Computed values

rVV10 gives a sheet of GaInSSe (P3m1) (layer count 1) (remark: doubtful) an ionization potential of 6.13 eV.
optPBE-vdW gives a neutral Sn-on-Zr antisite in a sheet of ZrSnS4 (36-atom cell) an ionization potential of 6.86 eV.
DFT-HSE06 gives the (100) HgS$_2$Zn surface (Pna2$_1$) (10.2 Å thick film) an ionization potential of 6.37 eV.
optB88-vdW predicts that the (110) AlN$_2$Sc surface (P4/nmm) (10.8 Å thick film) has an ionization potential of 4.01 eV.
r2SCAN+D4+SOC gives the (001) surface of BaMgS2 (Pmmn) (9.4 Å film) an ionization potential of 4.59 eV.
vdW-DF-cx gives the (110) surface of YTaO4 (I41md) (12.2 Å film) an ionization potential of 6.78 eV.
rVV10 gives a sheet of SSeZr (Pmn2$_1$) (layer count 1) an ionization potential of 6.04 eV.
PBEsol+D3(BJ) gives a sheet of BiS$_3$Sb (C2/m) (layer count 1) an ionization potential of 6.17 eV.